First-principles data

short-circuited NiSi2/o-ZrO2/NiSi2 heterostructure (polar Pca2_1 phase, Si-terminated electrodes, all layers (001)-oriented), 8 cation planes thick, fluorite-type NiSi2 strained to fit the film, abrupt single-domain model, polarization counted from cubic fluorite, planes counted from the interface that the polarization points away from by r2SCAN+rVV10 (remark: not checked against measurements; the electrode is strained by up to 5.8%; an electrode reconstructed) -> layer-averaged cation Bader charge (cation layer 7) 2.67 e, layer-averaged cation Bader charge (cation layer 8) 2.31 e